First-principles data

Sb3AsS2Se4 (Cm) / r²SCAN+D3(BJ) / volume 25.5 Å3/atom
NiN (F-43m) / MACE-MPA-0 (machine-learned potential) / volume 9.8 Å3/atom
InMg3 (P63/mmc), lattice fixed to that of Ti3In / HISS / DOS within ~0.2 eV of EF 0.343 states/eV per atom
Pd3S3Se2Te (Cm) / vdW-DF-cx (remark: doubtful: the average over energy may be far from the value at the Fermi level itself, and can even change the other way) / DOS within ~0.2 eV of EF 0.410 states/eV per atom
Ca2LaNbO6 (R3), +1% biaxial strain in the (0001) plane / DFT (r2SCAN) / total (electronic + ionic) dielectric constant 22.1 [expt.: unstrained Ca2LaNbO6 (P21/c): static permittivity 20.6 (ceramic, at 9.4 GHz)]
In3ScSe6 (R3) / hybrid DFT (HSE06) / calculated smallest direct gap 1.370 eV
MoSiTi (P-62m) / r²SCAN+rVV10 (remark: doubtful: it includes the strain energy of another functional's geometry) / heat of formation -0.61 eV per atom
HfN2OTi (I4mm), under biaxial strain of +1.6% in the (110) plane, other dimensions fixed / DFT (r2SCAN) / lowest zone-center optical phonon frequency (negative if imaginary) 169.5 1/cm / mean electronic dielectric constant ε∞ 6.308 / direction-averaged n(0) 2.512